DFT results

crystal & symmetry & case & functional & result \\
\hline
Ba24Th7PaSbS55 & Cm & - & r²SCAN+rVV10 & average volume per atom 28.2 Å3/atom \\
Sr2YNbO6 & P21/c & - & a learned potential, on slabs that it relaxed and DFT didn't & mean surface energy γ of the equilibrium morphology (slabs relaxed by ML force field, not by DFT) 1.31 J m⁻²; fractional contribution of the dominant facet family to the Wulff surface area, using MLFF-relaxed rather than DFT-relaxed slabs 23 %; equilibrium crystal shape (ECS) flatness (slabs relaxed by ML potential, not DFT) 1.02; equilibrium crystal shape (ECS) elongation from MLFF-relaxed slabs without DFT relaxation 1.01; Wulff shape sphericity (MLIP-relaxed slabs, no DFT relaxation) 0.94 \\
Ba2HfO4 & I4/mmm & (001) surface & GGA-PBEsol & surface energy 0.58 J m⁻² \\
TaBa2K3O6 & No. 12 & - & HSE & computed lowest direct bandgap 4.51 eV \\
Li2Cr2O7 (lithium dichromate) & No. 2 & - & HSE & computed bandgap 3.76 eV \\
natisite-type lithium titanium silicate & - & - & r²SCAN & enthalpy of formation -2.95 eV/atom \\
ZnGe2I6 & No. 6 & - & r²SCAN & crystal density 4.55 g/cm³; energy relative to competing phases 8 meV/atom; cohesive energy (E_coh) 2.29 eV/atom \\
Al2Nb & No. 65 & - & r²SCAN & crystal density 5.05 g/cm³; energy relative to competing phases 55 meV/atom; cohesive energy (E_coh) 4.94 eV/atom; DOS at the Fermi level 0.42 per eV per atom \\